Simulation summary

We ran PBE0-D3(BJ) on gaseous YCl2I and found that its dipole moment is 0.09 D, its energy of the highest-lying occupied molecular orbital is -7.92 eV, its calculated HOMO–LUMO gap is 5.05 eV, its zero-point vibrational energy is 6.7 kJ mol⁻¹, its standard molar entropy at 298 K is 366 J/(mol K) and its harmonic wavenumber of the strongest infrared band is 385 1/cm. When an isolated pair of neutral Mg and Tc atoms (lowest electronic state found, positive if the Tc end is positive) is calculated with scalar-relativistic r2SCAN, the dipole moment with the atoms 0.2 Å apart is -1.48 D, the dipole moment with the atoms 0.25 Å apart is -2.55 D, the dipole moment with the atoms 0.3 Å apart is -2.33 D, the dipole moment with the atoms 0.35 Å apart is -1.72 D, the dipole moment with the atoms 0.4 Å apart is -1.21 D and the dipole moment with the atoms 0.45 Å apart is 0.77 D.